Computed values

zinc-blende AlAs (F-43m), -3% biaxial strain in the (001) plane
functional: LAK
ΔE vs. the undeformed cell: 17.65 meV per atom
mean in-plane stress (negative in compression): -4.111 GPa

orthorhombic W₂MoO₉ (Cmmm, No. 65), under uniaxial strain of -2.4% in the [010] direction
functional: PET-OMAD-S (machine-learned potential)
ΔE vs. the undeformed cell: 9.458 meV per atom
uniaxial stress (tension positive): -8.424 GPa

orthorhombic ordered Mg₀.₅Cd₀.₅F₂ (Cmmm, No. 65), under biaxial strain of +3% in the (010) plane, other dimensions fixed
functional: DFT (PBEsol)
ΔE vs. the undeformed cell: 15.97 meV per atom
mean in-plane stress (negative in compression): 6.562 GPa

trigonal TiNbAlC (P3̄m1, No. 164), under uniaxial strain of +2.4% in the [11̄00] direction
functional: DFT (PBE)
ΔE vs. the undeformed cell: 6.746 meV per atom
uniaxial stress (tension positive): 6.269 GPa

SrCaNCl (R3m), +3.6% biaxial strain in the (0001) plane
functional: DFT (PBEsol)
ΔE vs. the undeformed cell: 20.92 meV per atom
mean in-plane stress (negative in compression): 4.324 GPa

NiAs-type MnTe, -1% (0001) biaxial strain
functional: PET-OMat-S (machine-learned potential)
remark: doubtful: it relaxed to a cell whose proportions differ from the given one's by over 8%
ΔE vs. the undeformed cell: 0.990 meV per atom
mean in-plane stress (negative in compression): -0.530 GPa

BN (Fmm2), +1.5% biaxial strain in the (010) plane
functional: DFT-LDA
ΔE vs. the undeformed cell: 12.87 meV per atom
mean in-plane stress (negative in compression): 15.84 GPa

Sr2AlTaO6 (P4/mmm), +1.2% shear strain between [001] and [100]
functional: DFT (PBE)
ΔE vs. the undeformed cell: 0.610 meV per atom
shear stress σs: 1.310 GPa